When the (201) surface plane of Ag<sub>2</sub>BiBrF<sub>4</sub> (space group C2/m) is calculated with r²SCAN, the surface formation energy is 0.33 J m-2.